Calculated properties

We ran HSE06 + SOC on the interface of InAlSb (12.5% In) with InAs (substrate: GaSb(001)) and found that its conduction band offset (InAs relative to In0.125Al0.875Sb) is -1.393 eV, its valence band offset (In0.125Al0.875Sb relative to InAs) is 0.304 eV, its calculated band gap Eg of In0.125Al0.875Sb is 1.352 eV and its calculated band gap Eg of InAs is 0.263 eV. When the ScAu/H-terminated diamond(110) interface is calculated with r2SCAN with HSE06 band edges (remark: this method failed its lab check), the φBn is 4.72 eV and the φBp is 0.58 eV. When a film of tetragonal ZnSnSb2(100) on cubic InAs(100), lattice match 3 is calculated with r2SCAN+rVV10 (remark: not checked against measurements), the valence band offset (ZnSnSb2 relative to InAs) is 0.65 eV and the conduction band offset (ZnSnSb2 relative to InAs) is 0.68 eV. When Zr in place of Ti at the interface of C54-TiSi2(311) on Si(111) (1.3×10¹⁴ per cm²) is calculated with DFT (r2SCAN) (remark: the contact is strongly strained; an idealized interface; this method failed its lab check), the difference in dopant formation energy, interface minus bulk C54-TiSi2 is -0.22 eV. When the cubic InAs(110)/TiO2(110) [P42/mnm] interface is calculated with r2SCAN+rVV10, the work of interfacial separation is 0.24 J/m^2, the d_min (film–substrate) is 1.80 Å and the interface dipole barrier is -1.05 eV. When the cubic La2O3(110)/cubic Au(110) interface is calculated with r2SCAN+rVV10 (remark: this method missed its lab check), the out-of-plane electronic dielectric constant of the film is 4.03. When Dy on Ga2AsSb(001) is calculated with DFT (r2SCAN), the interface energy is -3.23 J/m^2. When the tetragonal TiAl(110)/cubic ZnGa2O4(100) interface is calculated with r2SCAN+rVV10 with HSE06 band edges (remark: this method failed a lab check: a barrier's change between two metals on one substrate), the φBn is 0.48 eV and the φBp is 3.94 eV.